Calculated properties

We ran G0W0@r2SCAN, with the vacuum from r2SCAN on the Cu2CdO4(110) surface (I41/a) and found that its ionisation energy by G0W0 is 7.12 eV and its electron affinity by G0W0 is 5.70 eV.
When HfTi2C3 (Immm) is calculated with PBEsol, the density is 8.01 g/cm³, the energy above competing phases is 50 meV/atom and the states at Fermi level is 0.15 per eV per atom.
When Cu2BeGeTe4 (I-4) is calculated with the study of doping limits (r2SCAN+rVV10, against HSE06's band edges), the n-type doping limit below the conduction-band bottom is 0.23 eV and the p-type doping limit above the valence-band top is -0.18 eV.
When SbTe2 (C2/m) is calculated with rev-vdW-DF2, the density is 6.20 g/cm³ and the energy above competing phases is 41 meV/atom.